{"compound": "RuNi", "space_group": "P3m1", "system": "(11-20) surface, 3.9 Å film", "method": "PBEsol", "net moment [μB per atom]": 0.32}
{"compound": "U3ReO12", "space_group": "Im-3m", "method": "HSE06", "net moment [μB per atom]": 0.06}